Simulation summary

Calculations on F occupying the oxygen site in underdense a-InGaZnO4 (ρ = 4.75 g cm⁻³) (O site, original bond lengths 1.86 Å (Ga) and 1.96, 2.00, 2.07 Å (Zn)) with HISS (remark: a learned potential made the glass; not checked against measurements; one site in one model) yield a transition level below conduction band (+1/-1) of -0.23 eV.